Calculated properties

Within r2SCAN, the (10-11) face of Ti8O13 (R-3, No. 148) is found to have a surface energy of 0.95 J m⁻².

The (010) face of Cs2ZrBi2 (Ibam, No. 72) was studied in r2SCAN, where its surface energy equals 0.12 J m⁻².

The (010) face of Zr3Zn11 (Immm, No. 71) was studied in r2SCAN, where its E_vac − E_F equals 4.28 eV.

Within r2SCAN, KO3 (I4/mcm) is found to have a magnetic polarization (J = μ_0M) from r2SCAN of 0.00 T.

Within the RPA on the volume (on r2SCAN's orbitals), ZrB (R-3m, No. 166) is found to have a volume in the random-phase approximation of 13.71 Å³ per atom.

Y3GaN2 (P63/mmc) was studied in the RPA on the bulk modulus (on r2SCAN's orbitals), where its bulk modulus K calculated within the RPA equals 119.1 GPa.

CuZnMo2O8 (P1, No. 1) was studied in r2SCAN+U, where its theoretical minimum direct band gap equals 2.16 eV.

Within r2SCAN+U, Mg3Ni3MnO8 (R-3m, No. 166) is found to have a maximum on-site magnetic moment of 2.66 μ_B, a saturation magnetic polarisation J_s of 0.24 T and an energetic preference for ferromagnetism over the lowest-lying alternative ordering of -10 meV per magnetic atom.